DFT results

H/Si(100)-(2×1) with H-Si-Si-H dimers, etch step (*Si)2(*SiH)SiF + HF(g) + H2O(g) → (*Si)2SiF2 + *SiH2 + H2O(g) (HF breaking the Si-Si dimer bond, with H2O as the proton's relay; biaxially strained by +2%), in-plane cell area of 1.23 nm² by r²SCAN+rVV10 -> E_coads(with ZPE) − E_coads(without ZPE) for both molecules before reaction 0.16 eV, ZPVE term in ΔE_r (sep. reactants → sep. products) 0.04 eV